1. amorphous oxide with a metal composition of In:Ga:Zn = 3:2:1, In atom (bonded to 5 O; 3.94 Å from the defect) at an O vacancy (charge +2; the missing O was bonded to 1 In, 2 Ga and 1 Zn; nearest metals In at 2.3 Å, Ga at 2.3 Å, Ga at 2.4 Å, Zn at 2.9 Å and Ga at 3.0 Å): r2SCAN (remark: not checked against measurements; a learned potential made the glass; without the cell's charged background, about 0.2 eV higher per unit of positive charge; with the core hole its sign may differ) initial-state In 1s core-level binding energy shift relative to the In average in the defect-free film 0.73 eV, In 1s binding energy shift without final-state effects, relative to the same atom in the absence of the defect -0.10 eV